First-principles data

According to HSE, substitutional magnesium on the indium site adjacent to substitutional zinc on the indium site (MgIn–ZnIn) in bixbyite In2O3 (lowest-energy configuration for each charge state) (remark: the pair may not be bound; not checked against measurements) has a minimum eigenvalue of the elastic dipole tensor P(q = -2), electron chemical potential at the VBM (positive for a defect that expands the host) of -6.7 eV, a middle eigenvalue of the elastic dipole tensor, charge state -2, E_F at the valence band maximum (positive for lattice expansion) of -6.0 eV and a largest principal value of the elastic dipole tensor in charge state -2 with the Fermi level at the VBM (positive for lattice expansion) of -5.7 eV.
At the r²SCAN level, substitutional magnesium on the zirconium site adjacent to substitutional niobium on the zirconium site (MgZr–NbZr) in monoclinic ZrO2 (No. 14) (lowest-energy configuration for each charge state) (remark: the supercell may bias an open shell's anisotropy; not checked against measurements) shows a minimum eigenvalue of the elastic dipole tensor P(q = -2), electron chemical potential at the VBM (positive for a defect that expands the host) of -7.4 eV, a middle eigenvalue of the elastic dipole tensor, charge state -2, E_F at the valence band maximum (positive for lattice expansion) of -3.2 eV and a largest principal value of the elastic dipole tensor in charge state -2 with the Fermi level at the VBM (positive for lattice expansion) of 3.9 eV.
According to r²SCAN, F on N's site next to Ge on Ga's site in wurtzite GaN (P63mc) (in its lowest form at each charge) (remark: the pair may not be bound; not checked against measurements) has a minimum eigenvalue of the elastic dipole tensor P(q = +3), electron chemical potential at the VBM (positive for a defect that expands the host) of 4.5 eV, a middle eigenvalue of the elastic dipole tensor, charge state +3, E_F at the valence band maximum (positive for lattice expansion) of 14.3 eV and a largest principal value of the elastic dipole tensor in charge state +3 with the Fermi level at the VBM (positive for lattice expansion) of 14.9 eV.
According to HSE, substitutional zinc on the gallium site (ZnGa) in CuAu-I ordered InGaAs2 (ordered alloy, ground-state structure in each charge state) (remark: not checked against measurements) has a minimum eigenvalue of the elastic dipole tensor P(q = -1), electron chemical potential at the VBM (positive for a defect that expands the host) of -0.9 eV, a middle eigenvalue of the elastic dipole tensor, charge state -1, E_F at the valence band maximum (positive for lattice expansion) of -0.9 eV and a largest principal value of the elastic dipole tensor in charge state -1 with the Fermi level at the VBM (positive for lattice expansion) of 1.2 eV.